formula, system, functional, remark, energy to split into adsorbed clusters of 3 and 3 atoms [eV]
"a 6-atom Cu cluster on Si(111), with one CH3 on each top Si atom", "lowest form found, unreacted with the surface", rev-vdW-DF2, the same calculation in r2SCAN+rVV10 missed its lab check; includes a change of depth between the clusters; rests on an intact structure that is metastable against reacting with the surface, 0.82